r2SCAN with a full core hole run on amorphous In-Ga oxide (In:Ga = 2:1), hydroxyl's O at interstitial H (charge +1) (remark: such values missed their lab check; a learned potential made the glass; some sites include a lasting rearrangement of the glass) finished: 1σ spread of the O K-edge absorption centroid over 33 sites = 0.32 eV, 7-site mean of the normalised first moment M1/M0 of the O K-edge XAS for absorbers bonded to 2 In (528–548 eV integration window, 1 eV broadening, calibrated against the measured ZnO peak) = 539.21 eV, O K-edge XAS centroid (528–548 eV, 1 eV broadening, calibrated to the measured ZnO peak), averaged over the 4 sites bonded to 2 In and 1 Ga = 539.31 eV, 11-site mean of the normalised first moment M1/M0 of the O K-edge XAS for absorbers bonded to 3 In (528–548 eV integration window, 1 eV broadening, calibrated against the measured ZnO peak) = 539.37 eV, O K-edge XAS centroid (528–548 eV, 1 eV broadening, calibrated to the measured ZnO peak), averaged over the 3 sites bonded to 1 In and 1 Ga = 539.47 eV, O K-edge XAS centroid (528–548 eV, 1 eV broadening, calibrated to the measured ZnO peak), averaged over the 7 sites bonded to 1 In and 2 Ga = 539.71 eV